Computed values

bare TiN(100) versus amorphous SiO2 with 4.1 OH per nm², initial uptake of W(CO)6 with no inhibitor, precursor at 10 Pa by transition-state theory on rev-vdW-DF2//r2SCAN+rVV10 (no better than guessing on published processes) (remark: this method missed its lab check on sticking probabilities; first steps on ideal surfaces, not a film's selectivity; one patch of a glass that a learned potential made; the limits are for a further step that takes 1 s or no time; the slab has a lower form; this approach missed its lab check on selectivity) => lower limit of log10 of the uptake rate on TiN(100) over that on SiO2 (150 °C) 8.2, lower limit of log10 of the uptake rate on TiN(100) over that on SiO2 (250 °C) 3.9, lower limit of log10 of the uptake rate on TiN(100) over that on SiO2 (350 °C) 1.0, upper limit of log10 of the uptake rate on TiN(100) over that on SiO2 (150 °C) 14.0, upper limit of log10 of the uptake rate on TiN(100) over that on SiO2 (250 °C) 11.7, upper limit of log10 of the uptake rate on TiN(100) over that on SiO2 (350 °C) 9.8